First-principles data

Tl2TiO3 [Pnma], (101) surface, ending in Tl over Tl and O
functional: r2SCAN
γ_surf: 0.20 J/m2

RuZn3 [I4/mmm], (101) surface, ending in half a plane of Zn over Zn, Zn and Ru
functional: r2SCAN
γ_surf: 1.71 J/m2